DFT results

Crystal	Symmetry	Case	Functional	Remark	Result
Ag₃La₂Pt₃	Amm2	+3.6% biaxial strain in (001), no Poisson relaxation	PET-OMat-S (machine-learned potential)	-	total energy per atom referenced to zero strain 31.57 meV per atom; average of the two in-plane principal stresses (tension taken as positive) 5.920 GPa
AuIrTi₄	P4/mmm	-	r2SCAN	doubtful: the average over energy may be far from the value at the Fermi level itself, and can even change the other way	average DOS within approximately ±0.2 eV of the Fermi level 0.453 states/eV per atom
B₃TaTiV	Imm2	-	PBEsol	-	volume 11 Å³/atom
FeHfPd₆	P4/mmm	-2.4% biaxial strain in (001), no Poisson relaxation	rMS-RPBEl	-	theoretical energy band gap 0.0 eV